amorphous hydrogenated silicon with 10 at.% hydrogen content (simulated as H12Si108), reaction Si-H + H2S → Si-SH + H2 of one molecule with one Si-H bond, one bond chosen as typical (1.49 Å), attacked Si coordinated by 1 H and 3 Si, leaving H by 1 Si
functional: rev-vdW-DF2 on r2SCAN+rVV10 geometries
remark: barely checked against measurements; a learned potential made the glass; other bonds change too; probably about 0.2 eV too low, to judge by coupled cluster on molecules; includes the molecule's move from another atom, where it may react more easily
activation energy relative to the molecule's lowest-energy state next to the bond: 0.43 eV

α-cristobalite SiO2(101) with a single-silanol surface concentration of 4.9 × 10¹⁴ cm⁻², reaction O-SiH3* + MeNH2 → O-SiH2(NHMe)* + H2 (co-reactant's ligand exchange; following O-H* + SiH3(NiPr2) → O-SiH3* + HNiPr2; the grafted Si is bonded to one O of the surface), calculated in a cell of 1.63 square nanometers
functional: RPBE//r2SCAN+rVV10
remark: r2SCAN+rVV10 missed its lab check on barriers; a higher saddle may lie on the way
activation energy E_a measured from the adsorbed state: 1.30 eV
transition state energy E_TS referenced to the non-interacting reactants: 0.95 eV
E_a,rev (from adsorbed products): 1.50 eV

hydroxylated α-Al2O3(0001), with 15.3 bridging OH per nm², reaction O-H* + (O)2AlMe* → (O)3Al* + CH4 (later ligand exchange; following O-H* + AlMe3 → O-AlMe2* + CH4 and then O-H* + O-AlMe2* → (O)2AlMe* + CH4; the grafted Al is bonded to two O and one OH of the surface), 1.37 nm² cell
functional: r2SCAN+rVV10
remark: this method missed its lab check on barriers
activation energy E_a: 1.04 eV
activation energy of the reverse reaction starting from the adsorbed products: 1.10 eV

bare (001)-oriented monoclinic ZrO2 surface, etch step *Zr + *OH + HCl(g) → *Zr-Cl + H2O(g) (HCl turning OH into H2O; once the site has reacted with 1 HCl), computational cell spanning 1.07 nm² in the surface plane
functional: rev-vdW-DF2//r2SCAN+rVV10
remark: not checked against measurements; a lower path may exist; the reference surface relaxed to a lower form; the surface is metastable, as it has a lower form
kinetic barrier relative to an intermediate state: 0.38 eV
transition state energy E_TS referenced to the free reactants: -0.17 eV
energy barrier for the reverse reaction, starting from an intermediate: 0.36 eV

clean GaN(10-10) with one Mg atom substituted at the nearest same-type surface site not bonded to the reaction site, reaction Ga(CH3)3(g) → Ga(CH3)2* + CH3* (dissociative adsorption; Ga(CH3)2 goes to the N atom and CH3 to the Ga atom) at two bonded surface atoms (bare Ga and bare N), cell cross-section 1.32 nm² parallel to the surface
functional: RPBE//r2SCAN+rVV10
remark: r2SCAN+rVV10 missed its lab check on barriers; a lower path may exist
E_a from the adsorbed state: 0.01 eV
relative energy of the transition state (zero = separated reactants): -0.42 eV
barrier for the reverse reaction: 0.66 eV

H-Ge(100) surface (2×1, 1 H on each dimer atom), etch step (*Ge)2(*GeH)Ge• + PF5(g) → (*Ge)2(*GeH)GeF + PF4(g) (the dangling bond taking F from PF5), computational cell spanning 1.28 nm² in the surface plane
functional: RPBE//r2SCAN+rVV10
remark: r2SCAN+rVV10 missed its lab check on barriers; a state is metallic, and so sensitive to the k-mesh; other bonds change too; semilocal DFT tends to lower or remove radicals' barriers
E_a (from the adsorbed state): 0.69 eV
transition state energy E_TS referenced to the free reactants: 0.64 eV
reverse barrier height measured from the adsorbed product state: 0.18 eV
overall energy barrier (largest increase from any state to a subsequent one, including desorption): 0.69 eV

LaF3(0001), ligand transfer F* + BCl3 → Cl* + BFCl2, which hands Cl to a top La atom (originally bonded to 9 F; already with 1 Cl in place of as many F), simulation cell with a 1.33 nm² cross-section parallel to the surface
functional: RPBE//r2SCAN+rVV10
remark: r2SCAN+rVV10 missed its lab check on barriers; a lower path may exist; other bonds change too
E_a from the adsorbed state: 0.56 eV
apparent activation barrier relative to the separated reactants: 0.51 eV
E_a,rev (from the adsorbed products): 0.74 eV

clean Cu(111), reaction N2H4 → NH2* + NH2* (dissociative adsorption), cell cross-section 0.88 nm² parallel to the surface
functional: r2SCAN+rVV10
remark: this method missed its lab check on barriers
E_a from the adsorbed state: 0.88 eV
relative energy of the transition state (zero = separated reactants): -0.11 eV
barrier for the reverse reaction: 2.00 eV
ΔE‡_overall, largest rise from any state to a subsequent one: 0.88 eV